gas-phase dissociation Si(iPr)Cl2⁺ → Si(iPr)Cl + Cl⁺ | ωB97M-V//ωB97X-D3(BJ) (remark: not checked against measurements) | D(0 K): 9.33 eV
bond cleavage in gaseous GaHFCl⁻ yielding GaHCl⁻ and a neutral F atom | ωB97M-V//ωB97X-D3(BJ) (remark: not checked against measurements) | D(0 K): 4.55 eV
gas-phase dissociation Sn(OH)(dmamp)⁺ → Sn(dmamp)⁺ + OH, dmamp: 1-dimethylamino-2-methyl-2-propoxo | ωB97M-V//ωB97X-D3(BJ) (remark: not checked against measurements) | D(0 K): 1.73 eV
the gas-phase dissociation SeH(iPr)⁻ (in loosely held pieces) → SeH + iPr⁻ | ωB97M-V//ωB97X-D3(BJ) (remark: not checked against measurements; the ion is at best metastable) | D(0 K): 2.56 eV
the gas-phase dissociation SnMe2(NH2)⁻ → SnMe2⁻ + NH2 | ωB97M-V//ωB97X-D3(BJ) (remark: not checked against measurements) | D(0 K): 3.02 eV
gas-phase dissociation MoF5(NHtBu)⁺ → MoF4(NHtBu) + F⁺ | ωB97M-V//ωB97X-D3(BJ) (remark: not checked against measurements; the ion is at best metastable) | D(0 K): 11.03 eV
gas-phase dissociation InMe2Ph⁻ → InMe2 + Ph⁻ | ωB97M-V//ωB97X-D3(BJ) (remark: not checked against measurements) | D(0 K): 2.54 eV
gas-phase dissociation SnMeF⁺ → SnF⁺ + CH3 | ωB97M-V//ωB97X-D3(BJ) (remark: not checked against measurements) | D(0 K): 0.97 eV
gas-phase dissociation BMe2(OSiMe3)⁺ → BMe(OSiMe3) + CH3⁺ | ωB97M-V//ωB97X-D3(BJ) (remark: not checked against measurements) | D(0 K): 5.08 eV
gas-phase dissociation Te(SiMe3)Cl⁺ → TeCl⁺ + SiMe3 | ωB97M-V//ωB97X-D3(BJ) (remark: not checked against measurements) | D(0 K): 3.90 eV
the gas-phase dissociation MoO2HCl⁻ → MoO2Cl + H⁻ | ωB97M-V//ωB97X-D3(BJ) (remark: not checked against measurements) | D(0 K): 4.75 eV
the gas-phase dissociation PMe2(iPr)⁺ → PMe2 + iPr⁺ | ωB97M-V//ωB97X-D3(BJ) (remark: not checked against measurements) | D(0 K): 2.53 eV